Simulation summary

When CaPdCuGe2 in I-4m2 (wavelength: 633, thickness: 10) is calculated with PBEsol, for the best-conducting or the mean polarisation (remark: above a zero of ε1 at 3.50 eV that is too damped to count), the lowest plasmon resonance energy (max-conductivity or avg. polarization) is 14.45 eV. We ran r2SCAN meta-GGA on Cs2WO4 in Pnma and found that its V/N is 23 Å^3/atom.